{"formula": "Ru replacing Si at the (131) twin boundary of C54-type TiSi2", "case": "1.37 solute atoms per square nanometre, a-axis shortest, c-axis longest", "xc": "RPBE", "remark": "not checked against measurements", "segregation energy from the same sort of site in bulk TiSi2 (negative if bound) at the most stable site [eV]": -1.34}